Task: estimate the HSE result for substitutional technetium on the hafnium site in monoclinic HfO2 (charge 0, spin 3/2, about C1 symmetry, nucleus: Tc with 6 O at 1.93 to 2.16 Å, part of the defect and with the most spin).
Answer: Voronoi spin population of the atom 2.452 electrons, s contribution to the site's PAW-sphere spin magnetisation 0.010 electrons, p contribution to the site's PAW-sphere spin magnetisation 0.009 electrons, d-projected spin magnetization within the atom's PAW sphere 2.316 electrons and f-projected spin magnetization within the atom's PAW sphere 0.002 electrons